Calculated properties

elpasolite Rb₂NaAlF₆
functional: r2SCAN meta-GGA
calculated least direct gap: 8.15 eV

Pa₃Sb [#221], (111) surface plane
functional: DFT (PBE)
surface energy: 1.26 J/m2

AcTh3N5 [P3m1]
functional: HSE06 hybrid DFT
calculated least direct gap: 2.04 eV

Pt₃CuB [#221], (100) surface plane
functional: r2SCAN meta-GGA
surface energy: 0.94 J/m2

TeClF₅ [#1]
functional: HSE06 hybrid DFT
calculated band gap: 4.87 eV

CuZnS₂ [#164], (0001) surface plane
functional: r2SCAN meta-GGA
surface energy: 0.24 J/m2

PtGaSi [#129]
functional: r2SCAN meta-GGA
net magnetic moment: 0.00 μB/atom

CaICl [#129]
functional: r2SCAN meta-GGA
formation energy: -2.18 eV/atom